Calculated properties

With r2SCAN+rVV10, we obtain for MgRb3Cs3Cl8 (#166) an energy above the hull (EAH) of 60 meV/atom, an atomisation energy per atom of 3.40 eV per atom and a crystallographic density D_x of 2.81 g/cc.

Calculations on Cm2H4Te (#166) with r²SCAN yield an energy above the hull (EAH) of 10 meV/atom, an atomisation energy per atom of 3.62 eV per atom, a crystallographic density D_x of 10.08 g/cc, a M_tot of 0.00 μB per formula unit and a formation enthalpy with spin-orbit coupling of -0.868 eV per atom.

With r2SCAN+U+rVV10, we obtain for ScCoCl6 (#5) an energy above the hull (EAH) of 69 meV/atom and a crystallographic density D_x of 2.87 g/cc.

With r2SCAN+U, we obtain for NpCsGeI6 (#5) an energy above the hull (EAH) of 25 meV/atom and a crystallographic density D_x of 4.25 g/cc.